Simulation summary

Calculations on P21/c monoclinic Hf0.5Zr0.5O2 with cation-site Y (6.25%) and anion-site H (3.12%) (zero stress, one Hf15Zr15Y2O62H2 special quasirandom structure (SQS)) with hybrid DFT (HSE06) (remark: not checked against measurements) yield a mean optical dielectric constant of 4.35.